Simulation summary

1. a-InGaZnO$_4$ obtained at a quenching rate of 3 K ps⁻¹, O atom (bonded to 1 In, 1 Ga and 1 Zn; 3.80 Å from the defect) at interstitial H (charge -1; as a hydroxyl; nearest metals Zn at 2.2 Å, In at 2.6 Å, Ga at 2.6 Å, In at 2.7 Å and In at 2.8 Å): LAK on r²SCAN geometries (remark: such values missed their lab check; a learned potential made the glass; metals trap two of the electrons, and in HSE06 such forms are almost never as stable as charge +1; includes a lasting rearrangement of the glass) quadrupole coupling C_Q of ¹⁷O 3.88 MHz
2. amorphous indium gallium zinc oxide with an atomic ratio of In:Ga:Zn = 1:3:2, O atom (bonded to 1 In, 1 Ga and 2 Zn at 1.94 to 2.19 Å) (the higher in coupling of 2 such), quenched structure 3, no defects: LAK on r²SCAN geometries (remark: such values missed their lab check; a learned potential made the glass) quadrupole coupling C_Q of ¹⁷O 2.65 MHz